formula; space group; theory; result
cesium antimony bromide; No. 164; r2SCAN+rVV10; "D_calc 4.41 g/cm3; decomposition energy (negative if stable) -34 meV atom⁻¹; cohesive energy of the solid 2.87 eV per atom"
rubidium manganate; No. 62; DFT (r2SCAN); "D_calc 3.75 g/cm3; decomposition energy (negative if stable) -35 meV atom⁻¹; cohesive energy of the solid 4.12 eV per atom"
magnesium cobalt silicide (MgCo7Si16); No. 225; DFT (r2SCAN); "D_calc 4.66 g/cm3; decomposition energy (negative if stable) 118 meV atom⁻¹; cohesive energy of the solid 4.81 eV per atom; total DOS at the Fermi energy 0.22 per eV per atom"
BaSeO4; Pnma; DFT (r2SCAN); "D_calc 4.90 g/cm3; decomposition energy (negative if stable) -149 meV atom⁻¹; cohesive energy of the solid 4.53 eV per atom"